Computed values

At the PBEsol+DMFT level, CrSeTe in P3m1 shows a highest long-lived on-site d-electron moment in the paramagnetic (PM) phase of 2.950 Bohr magnetons and a largest instantaneous d-shell magnetic moment of 3.260 Bohr magnetons.
At the MACE-MPA-0 (machine-learned potential) level, BaMnO2 in Cmcm (remark: doubtful: it relaxed to a cell whose proportions differ from the given one's by over 8%) shows a volume per atom of 18 A^3/atom.
According to DFT (LDA), Hg2CuTi-type CoSiTi2 (in the Ti2CoGa lattice) (remark: without LO-TO splitting) has an ω_max(Γ) of 322 cm^-1.
According to DFT (PBEsol), AgInS3Zn in Cm (in the AgCdInS3 lattice) has a calculated minimum vertical band gap of 0.193 eV.
At the DFT (LDA) level, Br6SeTl2 in I4/m shows an average electron effective mass of 0.48 m0.
According to PET-OMat-S (machine-learned potential), WNb2C3 in Amm2 has a polycrystalline shear modulus in the Voigt-Reuss-Hill approximation of 156.2 GPa, a Young's modulus (Voigt–Reuss–Hill average) of 400.8 GPa, a νH of 0.283, a longitudinal sound speed in the polycrystalline material of 7.218 km s⁻¹, an aggregate shear-wave velocity VS of 3.971 km s⁻¹ and a θD from the mean sound velocity of 586.6 K.
At the hybrid DFT (HSE06) level, MgTi in Cmme shows a calculated electronic band gap of 0.0 eV.
At the PET-MAD-S 1.6 (machine-learned potential) level, magnesium silicon nitride in R-3m shows a volume per atom of 13 A^3/atom.
According to DFT (PBEsol), LaY3 in P-6m2 (in the LaSc3 lattice) has a near-Fermi-level density of states (DOS, window half-width ≈ 0.2 eV) of 1.459 states/eV per atom, a mean Fermi speed of 2.815 10⁵ m/s, an intraband plasma frequency ωp (isotropic average) of 4.024 eV, an ab-plane unscreened plasma frequency of 3.860 eV, an unscreened plasma frequency along c of 4.332 eV and a direction-averaged ρλ of 10.49 10⁻¹⁶ Ω m².
At the DFT (r2SCAN) level, H2Lu2SeTe in P-6m2 shows a volume per atom of 17 A^3/atom.
According to PET-MAD-S 1.6+D3(BJ) (machine-learned potential), Ga5InP3Sb3 in P3m1 (under 1 GPa) has a minimum optical phonon frequency ω_min at the Γ point (imaginary modes negative) of 26.57 cm^-1.
At the hybrid DFT (HSE06) level, AuCl2Cs4H in P2/m (uniaxial strain ε = +1% along [010]) shows a calculated electronic band gap of 3.3 eV.